Simulation summary

LaO6SbSr2 (R-3) by r²SCAN => electronic band gap at the r2SCAN level without SOC 4.64 eV
Fr4PoSe (P4/mmm) by r²SCAN shifted to the HSE06 gap+SOC => n_o(589 nm) 2.31, real part of the refractive index for E ∥ c at 589 nm 2.37
Cu-In-Sn compound Cu6InSn (P-6m2) by r²SCAN => electronic density of states N(E_F) with SO coupling 0.29 per eV per atom
Ag2PtI6 (silver platinum iodide) (P-31m) by r²SCAN+rVV10 shifted to the HSE06 gap => n_o(589 nm) 2.81, real part of the refractive index for E ∥ c at 589 nm 2.31
Ca-Mg-Ga compound CaMgGa4 (Immm) by r²SCAN => (ρλ)_max (worst transport axis) 23.2 ×10⁻¹⁶ Ω m²
Mn6Fe7 (R-3m) by r²SCAN => N_3d(E_F) of Mn in states/(eV·Mn atom) 0.34, N_3d(E_F) of Fe in states/(eV·Fe atom) 0.49
Ca-La-Mg compound Ca2LaMg (I4/mmm) by r²SCAN => ΔH_f -0.04 eV per atom
BaSrMn2O5 (barium strontium manganese oxide) (P4/mmm) by r²SCAN+U => average Ba Bader charge 1.56 e, average Sr Bader charge 1.58 e, average Mn Bader charge 1.73 e, average O Bader charge -1.32 e